DFT results

compound  space group  system  functional  remark  result
Cu(110) slab, initially bare, with O surface coverage of 22.3 atoms per square nanometre  -  reaction O(g) → O(surface), 0.72 nm² supercell  rev-vdW-DF2//r2SCAN+rVV10  r2SCAN+rVV10 missed its lab check; a rebuilt layer, which a real surface needn't reach; r2SCAN+rVV10's magnetism here may be an artefact  mean energy of reaction for building up this coverage from zero -4.53 eV
dried amorphous SiO2 with 1.4 × 10¹⁴ free OH/cm² and strained, exposed surface Si  -  reaction RuO4 → RuO3* + O* (opening one of the surface's Si-O bonds), 1.45 nm² supercell, gas pressure 10 Pa  transition-state theory on r2SCAN+rVV10  this method missed its lab check on sticking probabilities; a higher saddle may lie on the way; an unconfirmed saddle; one patch of a glass that a learned potential made; the slab has a lower form; with estimated vibrations  log10 of the forward prefactor in s⁻¹ at 250 °C, with the adsorbed state as the initial state 12.9; log10 of the rate constant from the adsorbed state in s⁻¹ at 250 °C 6.2
interstitial H in amorphous In-Ga-Zn-O with an In:Ga:Zn atomic ratio of 1:3:6  -  154-atom supercell, sample 8  HSE  a learned potential made the glass; not checked against measurements; the RPA puts such levels lower in energy  thermodynamic transition level (+1/-1) below EC (most favorable site per charge state, only hydride configurations at q = -1) -0.65 eV; energy of the conduction band minimum relative to the (+1/-1) transition level, between each charge state's most favourable site -0.53 eV
low-density amorphous structure of InGaZnO4 at 5.24 grams per cubic centimetre  -  Zn atom (bonded to 4 O; 3.20 Å from the defect) at an O vacancy holding one H (charge +1; as H on metal; the missing O was bonded to 1 In, 1 Ga and 1 Zn; nearest metals Zn at 1.8 Å, In at 2.0 Å, Ga at 2.8 Å, Zn at 3.0 Å and Zn at 3.3 Å)  HSE06 on r2SCAN geometries  such values missed their lab check; a learned potential made the glass; the structure isn't a minimum in HSE06  C_Q(⁶⁷Zn) 21.6 MHz
(NH2 + H)/Si(100)-(2×1) (one pair per dimer, all NH2 on one side of the row)  -  C atom (bonded to H and 2 C; one of 3 alike) of intact adsorbed MgCp2, at a coverage of 0.85/nm²  PBEsol ΔSCF on r2SCAN+rVV10 geometries  its lab check passed, but had no case like this; partly dissociated, with a bond stretched by over 18%  C 1s binding energy (referenced to the vacuum level of the adsorbate-free surface, calibrated to one measured line) 287.26 eV
β-Si3N4(0001) with respective NH2 and NH surface densities of 6.0 and 6.0 nm⁻²  -  reaction N-SiH2(NEt2)* + N → N-SiH(NEt2)* + NH (hydrogen abstraction by a radical; following N-H* + SiH2(NEt2)2 → N-SiH2(NEt2)* + HNEt2; the grafted Si is bonded to one NH of the surface), cell area 1.50 nm²  RPBE//r2SCAN+rVV10  not checked against measurements  activation energy Ea measured from the adsorbed state 0.08 eV; TS energy relative to isolated reactants 0.16 eV; activation barrier for the reverse reaction, starting from the adsorbed products 0.23 eV; overall barrier Eb (biggest climb from any state to a downstream state, up to and including desorption) 0.16 eV
freestanding (011)-oriented monoclinic HfO2 (P21/c) thin film with a thickness of 8 cation layers  -  H2O coverage of 2 per 37 Å² on each side  PBEsol on r2SCAN+rVV10 geometries  the same calculation in r2SCAN+rVV10 missed its lab check  surface energy γ (mean of both faces, relative to the crystal and free H2O at 0 K) 0.16 J/m²; binding energy per adsorbed H2O relative to the pristine film (negative for favorable binding) -1.716 eV
TaCl5  C2/m  -  rev-vdW-DF2  not checked against measurements; has imaginary modes  enthalpy of formation at 298 K from solid Ta and Cl2 gas at 1 bar (harmonic approximation) -1.500 eV atom⁻¹
one Ne atom on free-standing monolayer h-BN with a divacancy  -  in its well within the opening  HSE06-D3(BJ) on r2SCAN+rVV10 geometries  -  calculated E_LUMO − E_HOMO at Γ (70 sheet atoms per periodic cell) 3.53 eV
gaseous SnF4⁻  -  doublet, anion of: tin tetrafluoride  ωB97X-D3(BJ)  -  shortest center-to-ligand Sn-F distance 1.952 angstrom; longest center-to-ligand Sn–F distance 2.018 angstrom; smallest fluorine–tin–fluorine angle 95 degrees; largest fluorine–tin–fluorine bond angle 163 degrees
aqueous cleavage of the Si-O bond of Si(CH(CH3)2)(OH)2-OSiH3 (a cluster model of a low-k film or a silane's monolayer) by HF with H3O⁺  -  associative reaction path, 1 M etchant as a preformed complex, 3 added explicit waters  LC-ωPBE-D3(BJ)/SMD//B3LYP-D4  this method missed its lab check; the change with temperature is unreliable  log10 of the reaction rate per bond in 1/s from the Eyring equation at 80 °C with the preassociated etchant complex at 1 M 0.5
interstitial H in amorphous In-Ga-Zn-O with an In:Ga:Zn atomic ratio of 1:3:2  -  -1 charge state, hydroxyl O coordinated to Ga (1.91 Å), Zn (2.38 Å) and In (2.44 Å), H 1.63 Å from its second-nearest O  r²SCAN  a learned potential made the glass; this method's wavenumbers just missed their lab check  harmonic wavenumber of the O–H stretching mode 3194 1/cm; d(O–H) 0.988 angstrom; QB(H) 0.61 e
dissociation of BFCl2 into BCl2 and F in the gas phase  -  -  ωB97M-V//ωB97X-D3(BJ)  not checked against measurements  bond dissociation energy D_0 7.17 eV
borophosphosilicate glass with three B and two P to 14 Si (modelled as Si28B6P4O75)  -  reaction Si-O + HF → Si-F + H-O of one molecule with one Si-O bond, at one 1.61 Å bond picked for a low product, with the attacked Si bonded to 4 O, and the leaving O to 1 B and 1 Si at an angle of 130° to the bond  transition-state theory on r2SCAN+rVV10  not checked against measurements; the glass is a bond-switching model; no tunnelling or back reaction  log10 of the pre-exponential factor in s⁻¹ at 900 °C, including the zero-point contribution 12.7
bare Si(100) in the p(2×2) buckled-dimer reconstruction relative to OH-terminated amorphous SiO2 (4.1 groups/nm²)  -  initial uptake of methylsilane with no inhibitor, under 10 Pa of precursor  transition-state theory on optB88-vdW//r2SCAN+rVV10 (no better than guessing on published processes)  r2SCAN+rVV10 missed its lab check on sticking probabilities; first steps on ideal surfaces, not a film's selectivity; one patch of a glass that a learned potential made; the slab has a lower form; this approach missed its lab check on selectivity; uptake on bare Si may be too low  log10 of the ratio of the uptake rate on bare Si to that on SiO2 at 400 °C 8.1; log10 of the ratio of the uptake rate on bare Si to that on SiO2 at 500 °C 7.0
HfCl4 + NH3 dissociation channel of the isolated HfCl4(NH3) molecule  -  -  r2SCAN-D4//ωB97X-D3(BJ)  not checked against measurements  bond dissociation energy D_0 0.94 eV